P3221 SiO2(10-10) on P42/mnm MoO2(100); r2SCAN+rVV10 (remark: an idealized interface; this method failed its lab check); inverse interfacial capacitance density in the optical limit 1.9 m²/F; EOT adder in the frozen-ion approximation 0.6 angstrom
hexagonal Co(10-11) covered by orthorhombic Si2CN4(100), which rearranged; r2SCAN+rVV10 (remark: an idealized interface; this method failed its lab check); inverse interfacial capacitance density in the optical limit -3.3 m²/F; EOT adder in the frozen-ion approximation -1.1 angstrom
hexagonal WC(10-10) covered by orthorhombic LaYO3(100); r2SCAN+rVV10 (remark: an idealized interface; this method failed its lab check); inverse interfacial capacitance density in the optical limit 0.7 m²/F; EOT adder in the frozen-ion approximation 0.2 angstrom
face-centered cubic Rh(110) covered by trigonal Si3N4(10-10); r2SCAN+rVV10 (remark: an idealized interface; this method failed its lab check); inverse interfacial capacitance density in the optical limit -3.0 m²/F; EOT adder in the frozen-ion approximation -1.0 angstrom
CaF2-type NiSi2(111) covered by α-CaF2(111); r2SCAN+rVV10 (remark: an idealized interface; this method failed its lab check); inverse interfacial capacitance density in the optical limit 3.1 m²/F; EOT adder in the frozen-ion approximation 1.1 angstrom
body-centered cubic Mo(110) covered by trigonal Mg(OH)2(0001); r2SCAN+rVV10 (remark: an idealized interface; this method failed its lab check); inverse interfacial capacitance density in the optical limit -0.5 m²/F; EOT adder in the frozen-ion approximation -0.2 angstrom
epitaxial BaTiO3 on Ge(001), with 0 added O atoms; r2SCAN+rVV10 (remark: carriers leaked into the film; an idealized interface; not checked against measurements); inverse interfacial capacitance density in the optical limit 9.7 m²/F; EOT adder in the frozen-ion approximation 3.3 angstrom
Ge(100) covered by epitaxial SrHfO3, with 6 added O atoms; r2SCAN+rVV10 (remark: an idealized interface; not checked against measurements); inverse interfacial capacitance density in the optical limit 5.2 m²/F; EOT adder in the frozen-ion approximation 1.8 angstrom
Fd-3m La2Hf2O7(110) on Fm-3m Rh(110); r2SCAN+rVV10 (remark: an idealized interface; this method failed its lab check); inverse interfacial capacitance density in the optical limit 3.9 m²/F; EOT adder in the frozen-ion approximation 1.3 angstrom
face-centered cubic Au(110) covered by cubic La2O3(110); r2SCAN+rVV10 (remark: an idealized interface; this method failed its lab check); inverse interfacial capacitance density in the optical limit 0.2 m²/F; EOT adder in the frozen-ion approximation 0.1 angstrom
cubic RuAl(110) covered by orthorhombic LaLuO3(001); r2SCAN+rVV10 (remark: an idealized interface; this method failed its lab check); inverse interfacial capacitance density in the optical limit -0.5 m²/F; EOT adder in the frozen-ion approximation -0.2 angstrom
Fm-3m MgO(100) on P63mc MoN(10-10); r2SCAN+rVV10 (remark: an idealized interface; this method failed its lab check); inverse interfacial capacitance density in the optical limit 1.4 m²/F; EOT adder in the frozen-ion approximation 0.5 angstrom